First-principles data

[DFT (LDA)] Zr2Pt2GePb (space group #160) (remark: doubtful: it includes the strain energy of another functional's geometry): formation enthalpy = -0.88 eV per atom
[r2SCAN+D3(BJ)-ATM] MoVSi4 (space group #12): formation enthalpy = -0.47 eV per atom
[AM05] ordered Mg0.4Zn0.6Se (space group #160) (remark: doubtful: it includes the strain energy of another functional's geometry): formation enthalpy = -0.86 eV per atom
[rVV10] AgNb2Cl12 (space group #2): formation enthalpy = -1.28 eV per atom
[DFT (PBEsol)] NbSrNO2 (space group #46): formation enthalpy = -2.38 eV per atom
[DFT (PBEsol)] CaSr2SbBr3 (space group #123): formation enthalpy = -1.83 eV per atom
[GAM] ordered CsMg2Se1.5S0.5 (space group #38): formation enthalpy = -0.59 eV per atom
[DFT (r2SCAN)] Sn2Cu2Pd (space group #187): formation enthalpy = -0.08 eV per atom
[PET-OMat-S (machine-learned potential)] zinc germanium arsenide (ZnGeAs2) (space group #33): formation enthalpy = -0.15 eV per atom; vs expt.: ZnGeAs2 (I-42d): formation enthalpy = -73.2 kJ/mol
[DFT (r2SCAN)] CaCuZnAl (space group R3m): formation enthalpy = -0.28 eV per atom
[hybrid DFT (HSE06)] ordered Ga0.25Al1.75NSb (space group #160): formation enthalpy = -0.49 eV per atom
[SevenNet-0 (machine-learned potential)] PbLaKF6 (space group #143): formation enthalpy = -3.26 eV per atom
[PET-OMAD-S (machine-learned potential)] MgCd3Hg2S6 (space group P3m1): formation enthalpy = -0.62 eV per atom
[hybrid DFT (HSE06)] ZrSc2Ba3SO8 (space group #12): formation enthalpy = -2.87 eV per atom
[DFT (r2SCAN)] ordered Hg0.2Cd0.6Zn0.2Te (space group #160): formation enthalpy = -0.48 eV per atom
[PET-MAD-S 1.6 (machine-learned potential)] CuAgZr2 (space group #99): formation enthalpy = -0.12 eV per atom
[r2SCAN+rVV10] Na2AgCl3 (space group Immm): formation enthalpy = -1.65 eV per atom
[DFT (PBEsol)] NbTi2 (space group #63): formation enthalpy = 0.09 eV per atom
[MACE-MPA-0 (machine-learned potential)] PbB2GeO6 (space group #148): formation enthalpy = -2.10 eV per atom
[DFT (PBEsol)] Sn2CGe (space group #115): formation enthalpy = 0.59 eV per atom
[DFT (PBEsol)] IrAgS2 (space group #166): formation enthalpy = -0.32 eV per atom
[SevenNet-0+D3(BJ) (machine-learned potential)] Sr2LiPO (space group #123): formation enthalpy = -1.69 eV per atom
[SCAN+rVV10] Cd2SrH6 (space group #162): formation enthalpy = -0.01 eV per atom
[DFT (r2SCAN)] Al2Te3 (space group Cc): formation enthalpy = -0.55 eV per atom; vs expt.: Al2Te3 (phase not stated): formation enthalpy = -78 kcal/mol (298 K, combustion microbomb calorimetry)